- Si vacancy with added 2 H near the interface of SiO2 on Si(001) (model 3), 3.4 Å from interface 1 on the Si side: r2SCAN (remark: one site in one model; the same calculation in HSE06 missed its lab check) thermodynamic charge-state transition energy (0/-1) from the top of the silicon valence band 0.71 eV